First-principles data

tetragonal SrSiN2 (space group I-42d), fixed SrGeN2 cell
functional: PET-OMat-S+D3(BJ) (machine-learned potential)
remark: without LO-TO splitting
highest-frequency Γ mode without LO–TO splitting: 834 1/cm

triclinic ScBiS2 (space group P1)
functional: PET-MAD-S 1.6 (machine-learned potential)
remark: doubtful; without LO-TO splitting
highest-frequency Γ mode without LO–TO splitting: 332 1/cm